Calculated properties

When unstrained ZnSe0.5Te0.5 (alloy, F-43m) is measured, the band gap is 2.12 eV. Zn$_{2}$SeTe [R3m, #160] (+2% uniaxial strain along [0001]) was studied in PBE0@PBE, where its theoretical smallest valence-to-conduction band gap at the same k-point equals 2.012 eV.